Simulation summary

orthorhombic LiAlO2 (Cmmm), with the lattice vectors of LiGaO2 | DFT-PBE | minimum optical phonon frequency ω_min at the Γ point (imaginary modes negative): 121.1 cm^-1